{"formula": "wurtzite CdS(11-20) slab", "sg": "P6_3mc, No. 186", "case": "outermost layer CdS, subsurface CdS", "xc": "r2SCAN+rVV10", "specific surface energy [J/m^2]": 0.54}
{"formula": "Ag2ZnI4(010) slab", "sg": "Pmn2_1, No. 31", "case": "outermost layer 2 I, subsurface Zn", "xc": "r2SCAN+rVV10", "specific surface energy [J/m^2]": 0.27}
{"formula": "Ba3Y(BO3)3", "sg": "R-3", "case": "(11-20) surface, ending in BaO over Ba", "xc": "DFT (r2SCAN)", "specific surface energy [J/m^2]": 0.83}
{"formula": "Ca2TiO4(100) slab", "sg": "Pnma, No. 62", "case": "outermost layer Ca, subsurface 2 O", "xc": "DFT (r2SCAN)", "specific surface energy [J/m^2]": 0.92}
{"formula": "Pr2Co2I(10-11) slab", "sg": "P6_3/mmc, No. 194", "case": "outermost layer Pr, subsurface Co, Co, Pr and I", "xc": "r2SCAN+rVV10", "specific surface energy [J/m^2]": 1.21}
{"formula": "LaInTeO6(0001) slab", "sg": "P-31c, No. 163", "case": "outermost layer a half layer of La, subsurface 3 O", "xc": "DFT (r2SCAN)", "specific surface energy [J/m^2]": 1.16}
{"formula": "BaCu5AgP2(001) slab", "sg": "P4/mmm, No. 123", "case": "outermost layer a half layer of Ba, subsurface P", "xc": "DFT (r2SCAN)", "specific surface energy [J/m^2]": 0.64}
{"formula": "NaZn13-type LaCu13(110) slab", "case": "outermost layer a half layer of LaCu, subsurface Cu", "xc": "DFT (r2SCAN)", "specific surface energy [J/m^2]": 1.59}
{"formula": "TaSb2(20-1) slab", "sg": "C2/m, No. 12", "case": "outermost layer Sb, subsurface Sb and Ta", "xc": "DFT (r2SCAN)", "specific surface energy [J/m^2]": 0.80}
{"formula": "Ti5S8(20-1) slab", "sg": "C2/m, No. 12", "case": "outermost layer a half layer of Ti, subsurface 4 S", "xc": "DFT (r2SCAN)", "specific surface energy [J/m^2]": 0.63}
{"formula": "Ca5Ni15B4(0001) slab", "sg": "P6_3/mmc, No. 194", "case": "outermost layer a half layer of Ni, subsurface Ca, 3 Ni, 2 B, Ca, 3 Ni, CaNi2, 3 Ni, Ca, 2 B, 3 Ni, Ca, Ni, Ca, 3 Ni and 2 B", "xc": "DFT (r2SCAN)", "specific surface energy [J/m^2]": 1.28}
{"formula": "CaBPO5", "sg": "P3121", "case": "(01-12) surface, ending in BO2 over O", "xc": "DFT (r2SCAN)", "specific surface energy [J/m^2]": 0.94}